NaBrF2 in P63/mmc | PBE0-1/3+SOC (remark: doubtful: the cell is unstable against strain in DFT) | elastic constant C11 38.04 GPa | elastic constant C12 12.94 GPa | elastic constant C13 19.26 GPa | elastic constant C33 73.76 GPa | elastic constant C44 -3.13 GPa
CsLaTe2 in No. 166 | PBEsol | calculated smallest direct gap 1.934 eV
CdSnBr6 in No. 148 | PBEsol | bulk modulus 23 GPa
Sn3Si2 in Imm2, +1% uniaxial strain along [010] | LDA | calculated band gap 0.00 eV
Ag2ZnSiO4 in No. 7 | PBEsol | calculated band gap 0.56 eV
WMo2Cr in No. 216, under biaxial strain of -0.75% in the (001) plane | LDA | energy relative to the unstrained cell 2.840 meV/atom | mean in-plane stress, positive in tension -4.508 GPa
FrPdO2 in No. 63 | PBEsol | volume 24.6 Å³ per atom
Al5N3P2 in No. 166 | r²SCAN | density 3.639 g/cm³ | mean distance to the nearest neighbour 2.197 Å | lattice constant a 3.047 Å | lattice constant c 40.67 Å | mean distance from the Al site to its first shell of neighbours 2.182 Å
1T-HfS2 in No. 164, [11-20] axis strained uniaxially by -1.5% | BEEF-vdW | energy relative to the unstrained cell 2.262 meV/atom | uniaxial stress, positive in tension -1.958 GPa
Ba2Mg2Al5Ga in No. 21 | LDA | density of states within about 0.4 eV of the Fermi level 0.364 states/eV per atom | energy of mixing from BaMgGa3 and BaMgAl3 in the I-4m2 structure 14.38 meV/atom
ZrTi5Sn2 in I4/mmm | HSE06 | transverse speed of sound in a polycrystal 3.000 km/s | elastic Debye temperature 376.4 K
Fe4SbAs in Imma | r²SCAN | mean distance from Sb to its 9 nearest neighbours 2.726 Å
Ba2ZrSnO6 in No. 225, under 4 GPa | optB88-vdW | volume 14.3 Å³ per atom
Ag5Zn in P-6m2 | PET-MAD-S 1.6 (machine-learned potential) (remark: without LO-TO splitting) | top optical phonon 179 cm⁻¹
1T-SnSe2 in No. 164, shear strain of +1.12% between the [11-20] and [0001] directions | r2SCAN+D3(BJ) (remark: without LO-TO splitting) | top optical phonon 251 cm⁻¹
HfTiN2 in P-3m1 | AM05 | volume 10.3 Å³ per atom
Cd2HgMgS4 in No. 25 | PET-OMat-S (machine-learned potential) | volume 25.5 Å³ per atom
RuAgCu2 in No. 25 | mBEEF | density of states within about 0.2 eV of the Fermi level 0.505 states/eV per atom | mean Fermi velocity 4.414 10⁵ m/s
YCuIn3 in No. 107 | PBEsol | lowest optical phonon at the zone centre (negative if imaginary) 47.90 cm⁻¹ | resistivity from phonons at 300 K (in the basal plane) 16.77 μΩ cm | resistivity from phonons at 300 K (along c) 39.13 μΩ cm | electron-phonon coupling constant λ 0.263 | electrons' mean free path at 300 K 13.08 nm
Ca6S5Se in No. 12 | PET-OMAD-S (machine-learned potential) (remark: without LO-TO splitting) | top optical phonon 269 cm⁻¹
MgScGaO4 in No. 74 | G0W0+BSE | refractive index at 589 nm with excitons 1.911
PdAuAgIn in No. 47 | r²SCAN | volume 17.4 Å³ per atom
Ta2CN in P3m1, -1% biaxial strain in the (0001) plane | r2SCAN+rVV10 | density of states within about 0.2 eV of the Fermi level 0.538 states/eV per atom | mean Fermi velocity 3.710 10⁵ m/s | energy relative to the unstrained cell 2.590 meV/atom | mean in-plane stress, positive in tension -3.085 GPa
HgZn2Se3 in No. 44 | PBEsol | mean electron mass 0.04 electron masses
Ga5N2As3 in Imm2 | r²SCAN | lattice constant a 3.678 Å | lattice constant b 18.38 Å | lattice constant c 5.166 Å | density 5.720 g/cm³ | mean distance to the nearest neighbour 2.122 Å
Na2CuPS4 in No. 82 | PBEsol | bulk modulus 36 GPa
Mg6IrRh2Cu3 in No. 12 | PET-OMAD-S (machine-learned potential) | volume 14.7 Å³ per atom
YPd5Ga in No. 123 | PBEsol | elastic constant C33 191.6 GPa | elastic constant C44 59.76 GPa | Poisson's ratio (Hill average) 0.349 | longitudinal speed of sound in a polycrystal 4.635 km/s | transverse speed of sound in a polycrystal 2.235 km/s | elastic Debye temperature 294.0 K
CdSiAs2 in No. 115 | LDA | elastic constant C33 110.2 GPa | elastic constant C44 38.76 GPa | Poisson's ratio (Hill average) 0.329 | longitudinal speed of sound in a polycrystal 4.529 km/s | transverse speed of sound in a polycrystal 2.287 km/s | elastic Debye temperature 267.8 K
Cu3Au-type Pt3Sn, +2% (001) biaxial strain, out-of-plane dimension fixed | HSE06 (remark: without LO-TO splitting) | top optical phonon 159 cm⁻¹
ZrPdP in P-62m | PET-OMat-S (machine-learned potential) | elastic constant C44 86.40 GPa | Poisson's ratio (Hill average) 0.311 | longitudinal speed of sound in a polycrystal 5.566 km/s | transverse speed of sound in a polycrystal 2.916 km/s | elastic Debye temperature 384.2 K
GaAlNAs in P3m1, at 6 GPa | r2SCAN+D3(BJ)-ATM | resistivity times mean free path, ρλ (along c) 90.71 10⁻¹⁶ Ω m²